A15 Mo3Al (#223), chromium substitutional on molybdenum, 1 of 24 replaced | SevenNet-l3i5 (machine-learned potential) | ΔE_sub: 0.4 eV
Rb2PdF6 (#225), (111)-oriented surface, 4.9 Å thick | r2SCAN+D3(BJ)-ATM | E_vac − E_VBM: 7.3 eV
Ba3Sr2CaO6 (#5) | DFT-PBEsol (remark: doubtful) | electron band mass: 0.53 m₀
MgCdZn2Te4 (#160), bismuth substitutional on tellurium (next to 1 Cd and 3 Zn), 1 of 16 replaced | DFT-r2SCAN (remark: doubtful: the moment doesn't fit the electron count, so bands are partly filled on this k-mesh) | net spin magnetization integrated over the cell: 0.778 Bohr magnetons | maximum site-projected spin moment: 0.193 Bohr magnetons
tetragonal perovskite SrHfO3, hydrogen substitutional on oxygen (6-fold site), 1 of 18 replaced | r2SCAN+rVV10 | ΔE_sub: 6.8 eV
CoNiCu2 (#156) | DFT-r2SCAN | density of states within about 0.4 eV of the Fermi energy: 0.631 states/eV per atom | near-EF spin polarization: -44.71 % | maximum site-projected spin moment: 1.901 Bohr magnetons
SrPd2Au4 (#139), neutral strontium vacancy, 28-atom host supercell, chemical potentials taken from the elemental phases | vdW-DF3-opt1 (remark: doubtful: it includes the strain energy of another functional's geometry) | formation enthalpy: 4.2 eV
MnCoFe2Pt4Pd2Ni2 (#6) | DFT-PBEsol | magnetic moment: 1.2 Bohr magnetons per atom
BeSeO (#198) | MACE-MPA-0 (machine-learned potential) | maximum phonon frequency at Γ (simulation cell): 420.3 cm-1
La3FeC3 (#63), (100)-oriented surface, 8.6 Å thick | HSE03 | magnetic moment: 0.4 Bohr magnetons per atom
InAl2As2Sb (P3m1), Sn substituting for As (site 3 of 4), 1 in 12 | DFT-r2SCAN | unit-cell edge length a: 4.201 Å | unit-cell parameter c: 21.18 Å | ⟨dNN⟩ (dopant site, 4-fold coordination): 2.631 Å | relative change in volume per atom: 1.158 %
NbPt2Pd6 (#12), (001)-oriented surface, 11.8 Å thick | DFT-HSE06 | density of states within about 0.2 eV of the Fermi energy: 0.539 states/eV per atom
Rb (#139), (001)-oriented surface, 10.7 Å thick | HISS | workfunction: 2.1 eV; vs experimental value: Rb (Im-3m): work function 2.261 eV (polycrystal, photoelectric effect)
1T-PtS2 | r2SCAN+D3(BJ) | unit-cell edge length a: 3.552 Å | unit-cell parameter c: 5.080 Å | crystal density: 7.755 g/cc | average distance from each atom to its closest neighbor: 2.387 Å | average distance from S to its 3 nearest neighbors: 2.387 Å; vs experimental value: a = 3.54, c = 5.02 Å (CdI2 type (C6)), density 7.66 g/cm³ (298 K)
Rh4Co (#166) | PET-OMat-S (machine-learned potential) | cell volume per atom: 14 Å^3/atom
Zr2TiNbN4 (#187) | DFT-r2SCAN | cell volume per atom: 11 Å^3/atom
Y2PTe (#160) | vdW-DF3-opt1 | density of states within about 0.4 eV of the Fermi energy: 0.443 states/eV per atom
In3Al2AsSb4 (#5), (100)-oriented surface, 5.0 Å thick | DFT (LDA) | calculated minimum vertical band gap: 0.921 eV
VW (#221), titanium substitutional on vanadium, 1 of 16 replaced | MGGAC | density of states within about 0.4 eV of the Fermi energy: 0.936 states/eV per atom
Mg5ZnO6 (#155), nitrogen substitutional on oxygen (site 1 of 3), 1 of 24 replaced | DFT-HSE06 (remark: doubtful: it includes the strain energy of another functional's geometry) | ΔE_sub: 6.0 eV
TaW2MoSe8 (#8), neutral selenium-on-tungsten antisite defect (site 2 of 2), 24-atom host supercell, chemical potentials taken from the elemental phases | rVV10 | formation enthalpy: 3.3 eV
V4GaSi (P4/mmm) | DFT-r2SCAN | density of states within about 0.4 eV of the Fermi energy: 0.731 states/eV per atom
Na2ScAgCl6 (#146), neutral chlorine vacancy (site 1 of 2), 30 atoms per supercell | mTASK | net spin magnetization integrated over the cell: 1 Bohr magnetons | maximum site-projected spin moment: 0.470 Bohr magnetons
MgCd3Te3Se (#160) | DFT-r2SCAN | electron band mass: 0.13 m₀
V5Ge (Cmmm), (010) surface, 6.1 Å film | HSEsol+SOC | workfunction: 5.0 eV
CaY2ZrP4 (P2/m), Ti substituting for Zr, 1 in 4 | DFT-r2SCAN | density of states within about 0.4 eV of the Fermi energy: 0.147 states/eV per atom
KNbO3 (#99), chromium substitutional on niobium, doped with 25% chromium | DFT-PBEsol | net spin magnetization integrated over the cell: 0.999 Bohr magnetons | maximum site-projected spin moment: 0.904 Bohr magnetons
Hf3VIr12 (P4/mmm) | r2SCAN+SOC | density of states within about 0.4 eV of the Fermi energy: 0.620 states/eV per atom
VPtSe3Te, iodine substitutional on selenium (site 3 of 3) in a sheet, doped with 16.7% iodine | DFT-r2SCAN | workfunction: 5.0 eV
CrO2F2 (#14), selenium substitutional on oxygen (site 1 of 2), 1 of 16 replaced | SCAN+rVV10 (remark: doubtful: it includes the strain energy of another functional's geometry) | ΔE_sub: 2.3 eV
Rh2PtCuAl8 (#21), neutral copper-on-platinum antisite defect, 48 atoms per supercell | DFT-PBEsol | density of states within about 0.4 eV of the Fermi energy: 0.421 states/eV per atom
Cd3HgZn2Te6 (#6), phosphorus substitutional on tellurium (next to 1 Cd and 3 Zn), 1 of 12 replaced | DFT-r2SCAN | calculated largest gap near EF: 0.937 eV | calculated E_LUMO − E_HOMO: 0.000 eV